Simulation summary

- ZrAl2Si in I-4m2: r2SCAN ρλ figure of merit along the worst transport axis 45.8 ×10⁻¹⁶ Ω m²
- Sr2GaSi in P21/m: r2SCAN ρλ figure of merit along the worst transport axis 87.7 ×10⁻¹⁶ Ω m²
- CrRh6Zn in P4/mmm: r2SCAN ρλ figure of merit along the worst transport axis 12.0 ×10⁻¹⁶ Ω m²
- Ba2GdO4 in I4/mmm: r2SCAN ρλ figure of merit along the worst transport axis 40.4 ×10⁻¹⁶ Ω m², transport spin polarization P_t 100 %
- Sr2MnPd4As3 in P-4m2: r2SCAN ρλ figure of merit along the worst transport axis 35.6 ×10⁻¹⁶ Ω m²
- ScRu4Sn3 in I4/mmm: r2SCAN ρλ figure of merit along the worst transport axis 28.2 ×10⁻¹⁶ Ω m²
- CaCu5Si2 in Immm: r2SCAN ρλ figure of merit along the worst transport axis 12.3 ×10⁻¹⁶ Ω m²
- Zr6CN3 in R3: r2SCAN ρλ figure of merit along the worst transport axis 20.4 ×10⁻¹⁶ Ω m²
- K2AgNiBr6 in I4/m: r2SCAN+U+rVV10 ρλ figure of merit along the worst transport axis 326 ×10⁻¹⁶ Ω m², transport spin polarization P_t 100 %
- Y2Pd3Ga4 in Cmce: r2SCAN ρλ figure of merit along the worst transport axis 23.6 ×10⁻¹⁶ Ω m²
- ZrPdCuSi2 in I-4m2: r2SCAN ρλ figure of merit along the worst transport axis 17.9 ×10⁻¹⁶ Ω m²
- Zn3GaAl12 in P4/mmm: r2SCAN ρλ figure of merit along the worst transport axis 6.80 ×10⁻¹⁶ Ω m²
- LuOs3B2 in P6/mmm: r2SCAN ρλ figure of merit along the worst transport axis 14.8 ×10⁻¹⁶ Ω m²
- Cu3Au2Si in Cm: r2SCAN ρλ figure of merit along the worst transport axis 13.1 ×10⁻¹⁶ Ω m²
- TaPt8Zn2 in C2/m: r2SCAN ρλ figure of merit along the worst transport axis 21.1 ×10⁻¹⁶ Ω m²
- Sr2LaIn3 in Cmmm: r2SCAN ρλ figure of merit along the worst transport axis 32.1 ×10⁻¹⁶ Ω m²
- SrMg2Au4Al in R-3m: r2SCAN ρλ figure of merit along the worst transport axis 22.2 ×10⁻¹⁶ Ω m²
- Mg2Ni7Al12 in P-6: r2SCAN ρλ figure of merit along the worst transport axis 28.8 ×10⁻¹⁶ Ω m²
- Y8Ag2In in C2/m: r2SCAN ρλ figure of merit along the worst transport axis 61.6 ×10⁻¹⁶ Ω m², transport spin polarization P_t 27 %
- ScRh6As4 in P-6m2: r2SCAN ρλ figure of merit along the worst transport axis 22.8 ×10⁻¹⁶ Ω m²
- K4Au8Ga in C2/m: r2SCAN ρλ figure of merit along the worst transport axis 74.7 ×10⁻¹⁶ Ω m²
- Mg3RhIn3 in P63/mmc: r2SCAN ρλ figure of merit along the worst transport axis 17.0 ×10⁻¹⁶ Ω m²
- YAu2In2 in Pmmn: r2SCAN ρλ figure of merit along the worst transport axis 75.5 ×10⁻¹⁶ Ω m²
- Zr5Ge2Te in I4/mcm: r2SCAN ρλ figure of merit along the worst transport axis 29.7 ×10⁻¹⁶ Ω m²
- Pd9CuAg2 in P4/mmm: r2SCAN ρλ figure of merit along the worst transport axis 8.20 ×10⁻¹⁶ Ω m², transport spin polarization P_t 5 %
- Pd8Bi4Se in Pmm2: r2SCAN ρλ figure of merit along the worst transport axis 48.6 ×10⁻¹⁶ Ω m²
- Ca4ScZn5 in P4/mmm: r2SCAN ρλ figure of merit along the worst transport axis 15.3 ×10⁻¹⁶ Ω m²
- Ba2AcPaN4 in P2/m: r2SCAN ρλ figure of merit along the worst transport axis 543 ×10⁻¹⁶ Ω m²
- Ca2Fe3Al9 in C2/c: r2SCAN ρλ figure of merit along the worst transport axis 47.6 ×10⁻¹⁶ Ω m², transport spin polarization P_t 35 %
- Ta4CuGe in I422: r2SCAN ρλ figure of merit along the worst transport axis 26.3 ×10⁻¹⁶ Ω m²
- TiPtAu in P4/nmm: r2SCAN ρλ figure of merit along the worst transport axis 24.3 ×10⁻¹⁶ Ω m²
- MnFeSb in Pnma: r2SCAN ρλ figure of merit along the worst transport axis 62.8 ×10⁻¹⁶ Ω m², transport spin polarization P_t 65 %